Simulation summary

crystal  space group  method  mean atomic volume [A^3/atom]
monoclinic ordered Hf0.75Ti0.25Se2  C2/m, #12  PBE+D3(BJ)  23.3
cubic ScCoTe  F-43m, #216  PET-OMat-S (machine-learned potential)  18.5